## rhombohedral PtRaBr6 in R-3m
mBEEF results
formation energy: -1.21 eV per atom